Simulation summary

Formula; Space group; Method; Remark; net magnetization [μB/atom]
cubic perovskite barium thorate; -; HSE06; -; 0.00
Lu2Ni2Bi; Cmmm; r2SCAN; -; 0.00
lithium calcium scandium nitride LiCaScN2; #36; r2SCAN+rVV10; -; 0.00
cesium silver oxide CsAgO; #139; r2SCAN+rVV10; -; 0.00
RbNbSe2S; #36; r2SCAN+rVV10; -; 0.00
lithium oxybromide antiperovskite; -; r2SCAN+D4; -; 0.00
bromargyrite (silver bromide); -; vdW-DF-cx; -; 0.00
CsHBr2; C2/m; r2SCAN; -; 0.00
Sc2TcAu intermetallic; #225; r2SCAN; -; 0.00
strontium dialuminate; #15; r2SCAN; -; 0.00
LiIO2F2; Cmcm; r2SCAN+rVV10; -; 0.00
LaLuZn2; P4/mmm; r2SCAN; the magnetic order is undecided; 0.12
lanthanum copper silicide LaCu2Si2; #139; r2SCAN; -; 0.00
Sr3In11 intermetallic; #71; r2SCAN; -; 0.00
thallium lanthanum selenide TlLaSe3; #11; r2SCAN+rVV10; -; 0.00
Cu2Al3 intermetallic; #164; r2SCAN; -; 0.00
bismuth antimonide; #160; r2SCAN+D4; -; 0.00
LaRuBH; #129; r2SCAN; -; 0.00
double perovskite Ba2ScTaO6; Fm-3m; r2SCAN+rVV10; -; 0.00
rubidium sodium barium hydride RbNaBaH4; #107; rev-vdW-DF2; -; 0.00
LiSiC2; #164; r2SCAN; -; 0.00
K2Mg2Si2O7; #162; r2SCAN+rVV10; -; 0.00
sodium bismuth fluoride; #123; r2SCAN; -; 0.00
Rh6GeBiAs3; #187; r2SCAN; -; 0.00